Computed values

r²SCAN predicts that the (100) surface of orthorhombic Cu5Sb4Te5 [Imm2] has a specific surface energy of 0.23 J/m².

r²SCAN gives the (111) surface of tetragonal Al7BiCu16Ga8Te32 [P-4] (remark: may be polar) a specific surface energy of 0.49 J/m².

r²SCAN gives the (01-12) surface of rhombohedral AlO3V [R-3] a specific surface energy of 1.57 J/m².

r²SCAN predicts that the (112) surface of monoclinic CuO6V2 [C2/c] (remark: perhaps lowered by a distortion) has a specific surface energy of 0.45 J/m².